Simulation summary

Compound	Space group	Functional	Result
orthorhombic strontium zinc sulfide (Sr2ZnS3)	Pnma	a photodiode's simulation (drift-diffusion, with HSE06's gap and AMSET on r2SCAN's bands)	bandwidth × quantum efficiency 0.00 GHz; quantum efficiency at a wavelength of 470 nm 0.00 %
orpiment (arsenic(III) sulfide)	P21/c	a photodiode's simulation (drift-diffusion, with HSE06's gap and AMSET on r2SCAN's bands)	bandwidth × quantum efficiency 0.00 GHz; quantum efficiency at a wavelength of 670 nm 0.00 %
orthorhombic magnesium orthovanadate	Cmce	a photodiode's simulation (drift-diffusion, with HSE06's gap and AMSET on r2SCAN's bands)	bandwidth × quantum efficiency 0.00 GHz; quantum efficiency at a wavelength of 248 nm 0.00 %
SrPdTeO6	P312	a photodiode's simulation (drift-diffusion, with HSE06's gap and AMSET on r2SCAN's bands)	bandwidth × quantum efficiency 0.00 GHz; quantum efficiency at a wavelength of 355 nm 0.00 %
RbSb2Se4	P-1	a photodiode's simulation (drift-diffusion, with HSE06's gap and AMSET on r2SCAN's bands)	bandwidth × quantum efficiency 0.00 GHz; quantum efficiency at a wavelength of 780 nm 0.00 %
high-temperature clinoenstatite (MgSiO3)	C2/c	a photodiode's simulation (drift-diffusion, with HSE06's gap and AMSET on r2SCAN's bands)	bandwidth × quantum efficiency 0.00 GHz; quantum efficiency at a wavelength of 193 nm 0.00 %
MgGaON	Pca21	a photodiode's simulation (drift-diffusion, with HSE06's gap and AMSET on r2SCAN's bands)	bandwidth × quantum efficiency 0.00 GHz; quantum efficiency at a wavelength of 405 nm 0.00 %
Na2Sn(BO3)2	R-3	a photodiode's simulation (drift-diffusion, with HSE06's gap and AMSET on r2SCAN's bands)	bandwidth × quantum efficiency 0.00 GHz; quantum efficiency at a wavelength of 213 nm 0.00 %